DFT results

Nb1 P2 Ta1 (Imm2, No. 44)
functional: PBE
cell volume per atom: 16 Å^3/atom

YVAs2 (P4/mmm), +1.5% biaxial strain in the (001) plane
functional: PBEsol
density of states N(E) averaged over approximately EF ± 0.4 eV: 0.793 states/eV per atom
maximum atom-resolved spin moment: 1.954 Bohr magnetons
strain energy: 6.321 meV/atom
mean in-plane stress σ∥ (positive = tensile): 3.292 GPa

Ag1 In1 Se1 Te1 (I2_12_12_1, No. 24), biaxially strained by -0.8% in the (001) plane
functional: PBE
cell length a: 6.300 Å
unit cell dimension b: 6.377 Å
c-axis lattice parameter: 12.65 Å
ρ: 5.609 g/cm3
mean nearest-neighbour distance: 2.706 Å
shortest center-to-vertex distance in the Te coordination polyhedron: 2.791 Å

Ge1 H2 O4 Sr1 (I-42d, No. 122)
functional: r2SCAN
calculated band gap: 4.9 eV

O4 Ti1 Zr1 (Pmn2_1, No. 31), uniaxially strained by +2% along [100]
functional: rigid-ion Morse (force field)
cell volume per atom: 19 Å^3/atom

Ge1 Se8 V3, sheet, +1.2% equibiaxial in-plane strain
functional: LDA
remark: doubtful
density of states N(E) averaged over approximately EF ± 0.2 eV: 0.505 states/eV per atom

Ag1 Au1 Hg2 (Pmm2, No. 25), biaxially strained by -1.5% in the (001) plane
functional: vdW-DF-cx
remark: doubtful: it includes the strain energy of another functional's geometry
strain energy: 4.529 meV/atom

Al1 Ga2 P3 (P3m1, No. 156), uniaxially strained by -2.4% along [1-100]
functional: PBEsol
mean ε_trans: 0.600 %

Na8IrPtO8 (P4/m), +3.6% uniaxial strain along [110]
functional: PET-OMAD-S (machine-learned potential)
cell volume per atom: 14 Å^3/atom

Fe1 O6 Sr2 Ta1 (P4/mmm, No. 123)
functional: SevenNet-l3i5 (machine-learned potential)
min. optical phonon freq. at Γ (imag. as negative): 70.94 1/cm

Al1 P1 (F-43m, No. 216), fixed AlAs cell
functional: GW (G0W0@PBEsol)
calculated band gap: 2.5 eV
lab value: unstrained Al1 P1 (F-43m): band gap = 2.45 eV (300 K)

Si1 Ti1 (Cmmm, No. 65), biaxially strained by -1% in the (010) plane
functional: PBE
cell volume per atom: 15 Å^3/atom

Pb2ZrNbO6 (P4/mmm)
functional: LDA
density of states N(E) averaged over approximately EF ± 0.2 eV: 0.348 states/eV per atom

Si4 Ti3 Zr1 (Pmmm, No. 47), uniaxially strained by +2% along [100]
functional: PBEsol
calculated band gap: 0.0 eV

Y3Sc2AlN6 (Cm), +1.6% biaxial strain in the (100) plane, other dimensions held
functional: PBEsol
remark: doubtful: the gap is so narrow that the bands may be inverted
directional harmonic mean hole mass ⟨1/mh*⟩⁻¹: 0.455 m₀

Al1 As4 Ga4 Sb1 (Imm2, No. 44), uniaxially strained by -3.6% along [001]
functional: PET-MAD-S 1.6 (machine-learned potential)
strain energy: 6.727 meV/atom
axial stress under uniaxial loading (tensile positive): -2.412 GPa